DFT results

cubic titanium carbide in No. 225, Os dopant on a Ti site
functional: DFT-r2SCAN
Bader charge of Os: 0.96 e
magnetic moment of Os: 0 μB
relaxation volume: -1.7 Å³
shortest Os-C distance: 2.16 Å